Calculated properties

r²SCAN+U run on KNaNi2O4 (P21/c, no. 14) (remark: the magnetic order is undecided) finished: largest local moment = 1.03 μ_B, saturation magnetization = 0.00 T, E(lowest non-FM order) − E(FM) = -1 meV per magnetic atom